Simulation summary

Fe2Ge (space group P63/mmc) by LDA → net magnetic moment 1.04 μB/atom
Co2Cu2NiPt (space group P4/mmm), (001) plane strained biaxially by -0.5% by LDA → net magnetic moment 0.65 μB/atom
Cl4MoOTl (space group C2), (100) plane strained biaxially by +1.5% by optB86b-vdW+U → net magnetic moment 0.14 μB/atom
Au2CrO2 (space group P-3m1) by r2SCAN+rVV10 → net magnetic moment 0.54 μB/atom
L12 Pd3V, +2.25% [111] uniaxial strain, lateral dimensions fixed by r2SCAN+SOC (remark: not the ground state) → net magnetic moment 0.34 μB/atom
Mn3Te4Zn (space group R3m) by r2SCAN+rVV10 (remark: not the ground state) → net magnetic moment 1.88 μB/atom
F6MnSn (space group R-3) by HSE06 (remark: not the ground state) → net magnetic moment 0.62 μB/atom
CoNZn3 (space group P4/mmm), -2% uniaxial deformation along [001] by PBEsol → net magnetic moment 0.10 μB/atom
SrVF6 (space group R-3m), -1% biaxial strain in the (11-20) plane by PBEsol+U → net magnetic moment 0.12 μB/atom
Co3V2 (space group I4/mmm), 4 GPa by PBEsol+SOC → net magnetic moment 0.37 μB/atom
FeNi10Pt (space group C2/m), -2.4% [010] uniaxial strain, lateral dimensions fixed by r2SCAN → net magnetic moment 0.90 μB/atom
FeIr2Rh (space group I-4m2), 4 GPa by r2SCAN → net magnetic moment 0.90 μB/atom
Al2CuPdZr2 (space group C2/m) by PBEsol+SOC → net magnetic moment 0.00 μB/atom
MoSSe (space group P21/m), on the lattice of SnSSe by rVV10 → net magnetic moment 0.66 μB/atom
hcp Co (space group P63/mmc), +1.5% shear strain between [1-100] and [0001] by r2SCAN → net magnetic moment 1.72 μB/atom; vs lab value: unstrained Co (P63/mmc): saturation moment per atom 1.72 μB (extrapolated to 0 K)
CdMn4Se4Te (space group Cm), on the lattice of CdZn4Se4Te by r2SCAN → net magnetic moment 2.00 μB/atom